With DFT-r2SCAN, we obtain for ordered Mg₀.₅Hg₀.₅SnP₂ (I4̄, no. 82) an electronic part of the relative permittivity at the r²SCAN level of 10.48.

Calculations on HgGaF₅ (C2/c, no. 15) with DFT-r2SCAN yield an electronic part of the relative permittivity at the r²SCAN level of 2.54.

Calculations on BaB₂C₂ (I4/mcm, no. 140) with DFT-r2SCAN yield an electronic part of the relative permittivity at the r²SCAN level of 13.05.

With DFT-r2SCAN, we obtain for CsSbP₂S₆ (P3, no. 143) an electronic part of the relative permittivity at the r²SCAN level of 4.90.

Calculations on B₂AsP (I4̄2d, no. 122) with DFT-r2SCAN yield an electronic part of the relative permittivity at the r²SCAN level of 9.13.

With DFT-r2SCAN, we obtain for KTlGa2Te3 (C2/m) an electronic part of the relative permittivity at the r²SCAN level of 8.50.

With DFT-r2SCAN, we obtain for Zn₅OS₄ (I4̄, no. 82) an electronic part of the relative permittivity at the r²SCAN level of 5.39.

With DFT-r2SCAN, we obtain for Li₂Cd₃Te₄ (P4̄3m, no. 215) an electronic part of the relative permittivity at the r²SCAN level of 6.47.